Formula  Symmetry  System  Functional  Remark  Result
film of antimony telluride (0001) on Y3TaO7 (110)  -  -  r2SCAN+rVV10 with HSE06 band edges  -  ΔEv (film relative to the substrate) 2.92 eV; ΔEc (film relative to the substrate) -1.93 eV
Fm-3m ScSb(100) on P63/mmc LaSeF(10-14), fit 2  -  -  r2SCAN+rVV10 with HSE06 band edges  this method failed a lab check: a barrier's change between two metals on one substrate  n-SBH 0.391 eV; p-SBH 2.06 eV
titanium nitride (100)/ScNiSb (110) stack, coincidence cell 2  -  -  r2SCAN+rVV10 with HSE06 band edges  this method failed a lab check: a barrier's change between two metals on one substrate  n-SBH 0.396 eV; p-SBH -0.0361 eV
monoclinic La3BiO6  P2_1/m  partner: Pd(001)  r²SCAN  -  r²SCAN adhesion energy per unit area on palladium (001) 0.50 J m⁻²; Wad/W_coh with Pd(001) (r2SCAN) 0.14; interfacial energy with Pd(001) (r2SCAN) 1.98 J m⁻²
silver oxide (110) on a cubic cesium lead bromide (110) substrate  -  -  r2SCAN+rVV10  -  work of separation 0.607 J m⁻²; closest atomic contact across the interface 2.30 Å; interface dipole potential -0.567 eV
ruthenium (0001) on a zabuyelite-structured lithium carbonate (001) substrate  -  -  r2SCAN+rVV10  this method failed a lab check: a work of adhesion's change between two substrates  work of separation 0.490 J m⁻²; metal–substrate work of adhesion Wa (not exceeding 2σ_metal) 0.485 J m⁻²; wetting angle 148 deg
P42/mnm TiO2(100) on Pnma SnS(100)  -  -  r2SCAN+rVV10  -  work of separation 0.341 J m⁻²; closest atomic contact across the interface 2.86 Å; interface dipole potential 0.577 eV
LuRu/amorphous hafnium silicate  -  -  r2SCAN with HSE06 band edges  a learned potential made the glass; doubtful  p-SBH 4.96 eV